1. low-density a-InGaZnO₄ model with ρ = 5.53 g·cm⁻³, Ga atom (bonded to 4 O; 3.49 Å from the defect) at interstitial H (charge -1; as H on metal; nearest metals Zn at 1.7 Å, In at 1.9 Å, Zn at 3.0 Å, Ga at 3.3 Å and Ga at 3.5 Å): r2SCAN meta-GGA (remark: not checked against measurements; a learned potential made the glass; usually not the lowest form at this charge; without the cell's charged background, about 0.2 eV higher per unit of positive charge; with the core hole its sign may differ) initial-state Ga 1s core-level shift (CLS) from the mean Ga binding energy in the defect-free film -0.42 eV, initial-state ΔBE(Ga 1s) vs. the same atom without the defect -0.08 eV
2. Cl-loss channel forming Co(CO)⁻ in DEA to gaseous CoCl(CO): ωB97M-V//ωB97X-D3(BJ) (remark: not checked against measurements; unsure, as CCSD(T) disagrees; spin-contaminated) thermodynamic threshold (T = 0 K) 4.11 eV
3. gaseous CrI⁻, septet, anion of: chromium monoiodide: B2GP-PLYP-D3(BJ)//ωB97X-D3(BJ) (remark: the quintet is spin-contaminated, so the true gap may differ much; a ground state's spin is unsure) quintet electronic energy relative to the septet 0.29 eV
4. gas-phase dissociative ionization e⁻ + Al(C5Me5)Me2 → Al(C5Me5)Me⁺ + CH3 + 2 e⁻: PBE0-D3(BJ)//ωB97X-D3(BJ) (remark: not checked against measurements) thermodynamic threshold (T = 0 K) 7.74 eV
5. SiO₂(101) (α-cristobalite, single SiOH: 4.9 nm⁻²), Cl atom (bonded to B) of intact adsorbed BCl3, adsorbed at a surface density of 0.61 × 10¹⁴ per cm²: r2SCAN on r2SCAN+rVV10 geometries Bader atomic charge q(Cl) in the electronic ground state -0.71 e, final-state Bader charge of Cl, including the core-hole charge 0.06 e, Bader electron gain ΔN of the adsorbate in response to core ionization (overestimates the transferred charge) 0.09
6. dissociation of adsorbed CF₂O into adsorbed CF₂ and O on Rh(111): rev-vdW-DF2 O-C separation at the saddle point for the dissociating bond 2.05 Å, magnitude of the imaginary frequency at the transition state in the rigid-slab approximation 437 cm-1, total net Bader charge of the adsorbed species in the TS geometry -0.73 e, ZPE(TS) − ZPE(reactant state) -0.05 eV
7. cubic gold dialuminide (space group Fm-3m), Cl interstitial defect, p(Cl₂) = 1 bar, compound formation neglected: RPBE on rescaled r2SCAN geometries (remark: not checked against measurements) common logarithm of the equilibrium Cl-to-host atom ratio in solid solution at 100 °C -37.5, common logarithm of the equilibrium Cl-to-host atom ratio in solid solution at 400 °C -22.2, common logarithm of the equilibrium Cl-to-host atom ratio in solid solution at 800 °C -15.0
8. bare TiN(100), reaction Mo(MeCp)(CO)2(NO) → O* + C8H7MoNO2* (Mo(MeCp)(CO)2(NO) = dicarbonyl(methylcyclopentadienyl)(nitrosyl)molybdenum) at a full inhibitor layer of bis(dimethylamino)dimethylsilane (bound by SiMe2(NMe2)2 → SiC4H12N* + C2H6N*; 1.1 per nm²), 1.78 nm² cell, gas at 10 Pa: transition-state theory on rev-vdW-DF2//r2SCAN+rVV10 (remark: not checked against measurements; from a constrained structure, not a true saddle; its electronic state is in doubt; the rate leaves out the wait in a deeper state, so may be far too fast; the top may be a constrained point on the way into the layer; with estimated vibrations) Arrhenius activation energy of the reaction from the adsorbed state at 250 °C 0.99 eV, base-10 logarithm of the unimolecular rate constant from the adsorbed state in s⁻¹ at 250 °C 3.9, log k_b (base 10, backward reaction, s⁻¹) at 250 °C -7.8, log10 of the reaction probability at 250 °C -7.3
9. In-substituted AlN in the layered hexagonal phase, kept flat, with In at 33.3% cation-site occupancy, pinned to the wurtzite polymorph's (0001) surface mesh, biaxial in-plane strain of -1%, cation disorder from a single Al₃₂In₁₆N₄₈ SQS: r2SCAN+rVV10 (remark: not checked against measurements) relative energy (wurtzite film = 0) 590.7 meV per formula unit
10. HfN (space group Fm-3m), randomly placed Si atoms on Hf sites, 12.0 per 100 lattice sites, or 24% of the Hf sites: GGA-PBEsol (remark: the lattice partly rebuilt itself on relaxing; not fully relaxed) r.m.s. atomic displacement √⟨u²⟩ relative to the lattice sites 0.34 Å, largest principal strain against the perfect crystal at equal volume (in any cell, uncertain by up to 2 points) 0.9 %
11. Ga₂O₃ in the amorphous phase, Ga atom (neighbours O at 1.89, 1.99, 2.01 and 2.02 Å; nearest metal Ga at 3.10 Å; 2.43 Å from the defect) with the most spin in its sphere at an O vacancy holding two H (charge +1; as one H on metal and a hydroxyl; the missing O was bonded to 3 Ga; nearest metals Ga at 1.9 Å, Ga at 1.9 Å, Ga at 2.5 Å, Ga at 3.3 Å and Ga at 3.5 Å): LAK on r2SCAN geometries (remark: not checked against measurements; a learned potential made the glass; the isotropic part lacks core polarization; this form is never the stable one in HSE06) Fermi contact term of the ⁶⁹Ga nucleus 3903 MHz, ⁶⁹Ga hyperfine tensor eigenvalue closest to zero 3838 MHz, intermediate-magnitude principal component of the gallium-69 hyperfine interaction 3844 MHz, principal ⁶⁹Ga HFCC (largest in magnitude) 4027 MHz
12. SOBr⁺ → SBr⁺ + O (gas phase): ωB97M-V//ωB97X-D3(BJ) (remark: not checked against measurements) dissociation energy D_0 4.64 eV
13. amorphous mixed oxide of indium, gallium and zinc in the atomic proportions 3:1:1, O atom (bonded to 1 In, 1 Ga and 1 Zn; 2.78 Å from the defect) at an O vacancy holding two H (charge 0; as two H on metals; the missing O was bonded to 3 In; nearest metals In at 2.0 Å, In at 2.2 Å, In at 2.5 Å, Zn at 2.6 Å and In at 3.6 Å): r2SCAN meta-GGA (remark: such values missed their lab check; a learned potential made the glass) nuclear quadrupole coupling constant C_Q of ¹⁷O 4.67 MHz, quadrupolar asymmetry parameter η_Q 0.32
14. aqueous [Fe(H2NSO3)(H2O)5]²⁺, octahedral, sextet, ligand bound by 1 sulfuryl O; ligand, in any protonation state: sulfamate: B3LYP-D4/C-PCM with no outer waters highest harmonic frequency 3794 cm-1
15. initially bare Mo(110), after adsorbing 3.6 N per nm², removal of one surface atom as Mo(g), 0.84 nm² cell: rev-vdW-DF2//r2SCAN+rVV10 (remark: not checked against measurements; an upper bound) lowest-energy removal cost among the sites examined, any ligands taken off the surface 7.86 eV
16. β-Si₃N₄(0001) surface with OH and NH densities of 6.0 and 6.0 nm⁻², respectively, reaction C4H12NOSi* + H* → C4H13NOSi at a full inhibitor layer of bis(dimethylamino)dimethylsilane (bound by SiMe2(NMe2)2 + H* → SiC4H12N* + C2H7N; 2.0 per nm²), 1.50 nm² of surface per supercell: rev-vdW-DF2//r2SCAN+rVV10 (remark: r2SCAN+rVV10 missed its lab check on layers' densities and losses; the products lie above the transition state; the slab has a lower form) activation energy E_a 2.47 eV
17. hydroxylated α-Al2O3(0001), with 15.3 bridging OH per nm², surface O atom (bonded to H and Al, and to B of the adsorbate; donating 2 H bonds to O; 0.5 Å above the adsorbate-free surface's top heavy atom) beside intact adsorbed BCl3, coverage 0.73 per nm²: r2SCAN+rVV10 (remark: a bond of the surface opens) d_O-H 1.00 Å, d_O-Al 2.03 Å, surface–adsorbate O–B bond length 1.47 Å, min. donated HB length (H···O) 1.74 Å
18. Si–Si bond scission by aqueous HF₂⁻ in SiH(GeH₃)₂-SiH₃ (SiGe cluster model), microsolvated by 3 extra waters, 1 mol/L etchant, associative route: LC-ωPBE-D3(BJ)/SMD//B3LYP-D4 (remark: this method missed its lab check) Gibbs free energy of the reactant complex relative to the separated reactants at 25 °C 27.8 kJ mol⁻¹, Gibbs free energy of the first transition state (Si-F bond formation and 2 H transfers) relative to the separated reactants at 25 °C 80.0 kJ mol⁻¹, Gibbs free energy at 25 °C of adduct intermediate Int1 referenced to the infinitely separated reactants 69.5 kJ mol⁻¹, Gibbs free energy of the second intermediate (bond cleaved, new group on the central atom) relative to the separated reactants at 25 °C 131.3 kJ mol⁻¹, ΔG(separated reactants → TS3) at 25 °C with 2 H transfers in TS3 134.3 kJ mol⁻¹, ΔG_PC relative to isolated reactants (T = 25 °C) -31.2 kJ mol⁻¹
19. HfF₄ (100), ligand transfer F* + AlCl(CH3)2 → Cl* + AlF(CH3)2, which hands Cl to a top Hf atom (originally bonded to 6 F), periodic surface cell, 1.52 nm² in area: HSE06-D3(BJ)//r2SCAN+rVV10 (remark: r2SCAN+rVV10 missed its lab check on barriers; a higher saddle may lie on the way; a lower path may exist) forward activation barrier starting from the adsorbed reactant 0.29 eV, E_TS − E_separated reactants -1.45 eV, reverse barrier from the adsorbed products 0.24 eV, overall barrier height with desorption, max(E_j − E_i) for state j after state i 1.74 eV
20. the gas-phase ligand exchange MoO2I2 + SiH2Cl2 → MoH(O)2I + SiHCl2I: r2SCAN-D4//ωB97X-D3(BJ) (remark: not checked against measurements) enthalpy change from reactants to products at 298 K 65.8 kJ mol⁻¹
21. (2×1)-reconstructed Si(100) surface with one Si–OH and one Si–H per dimer, all Si–OH on the same side of the row, N atom (bonded to 2 C and Ta; N-C 1.45 to 1.46 Å, N-Ta 1.98 Å) of intact adsorbed Ta(NMe2)5, adsorbed at a surface density of 0.85 × 10¹⁴ per cm²: PBEsol ΔSCF on r2SCAN+rVV10 geometries (remark: not checked against measurements) core-level N 1s binding-energy shift (relative to N bonded to 2 C and Ta in gaseous Ta(NMe2)5, 1.45, 1.45 and 1.98 Å from its heavy neighbours) -0.65 eV
22. amorphous mixed oxide of indium, gallium and zinc in the atomic proportions 4:2:3, O atom (neighbours Zn at 2.02 Å (which has 4 O), In at 2.04 Å (5 O), Zn at 2.11 Å (5 O), In at 2.12 Å (6 O)), non-defective cell, melt-quench realization 1, spectrum broadened by 1 eV, photon energies calibrated using the experimental ZnO peak: r2SCAN with half a core hole (remark: not checked against measurements; a learned potential made the glass) oxygen K-edge photoabsorption cross section at peak 1 of 5 0.76 Mb, peak absorption cross section at the oxygen K edge (2nd peak out of 5) 0.66 Mb, σ_peak (O K-edge XAS, peak 3 of 5) 0.95 Mb, oxygen K-edge X-ray absorption cross section at peak 4 of 5 1.18 Mb, oxygen K-edge X-ray absorption cross section at peak 5 of 5 0.41 Mb
23. bare RuO2(110), full inhibitor layer of aniline (bound by aniline → C6H6N* + H*), 1.18 nm² cell, 1.7 molecules per nm²: r2SCAN+rVV10 (remark: this method missed its lab check on layers' densities and losses; another form of the layer is likelier) total reaction energy of the layer divided by its number of molecules -2.35 eV, reaction energy for re-adsorption of the most weakly bound molecule -2.32 eV
24. monoclinic hafnium dioxide (space group P2₁/c), Rh interstitial defect, net magnetization 1 μB (q = +2), 0 μB (q = +1): r2SCAN meta-GGA (remark: such energies were too low in their lab check) vertical emission energy for radiative capture of an electron by the defect in charge state +2 2.13 eV, optical ionization energy (vertical) for electron detrapping from charge +1 3.91 eV